Co$_5$NbRuTa in Pmm2
functional: LDA
volume: 11.7 Å³/atom